Calculated properties

Within GGA-PBE, a thin film exposing the (001) face of AuSn4 (about 10 Å thick) is found to have a work function of 4.30 eV.
A neutral Co interstitial in Ba2CoWO6 in Fm-3m (30-atom cell, from the pure elements) was studied in r2SCAN+rVV10 (remark: doubtful: it includes the strain energy of another functional's geometry), where its formation energy equals 4.33 eV.
Na2TaNbO6 in Fm-3m was studied in GGA-PBEsol, where its shear modulus (Hill average) equals 111.9 GPa, its Young's modulus (Hill average) equals 283.1 GPa, its elastic constant C11 equals 453.5 GPa, its elastic constant C12 equals 74.18 GPa, its elastic constant C44 equals 77.49 GPa and its highest zone-centre vibration of the computed cell equals 954.4 cm⁻¹.
Hg3SnS4 in Cmmm was studied in r²SCAN, where its density of states within about 0.4 eV of the Fermi level equals 0.228 states/eV per atom and its highest zone-centre vibration of the computed cell equals 244.0 cm⁻¹.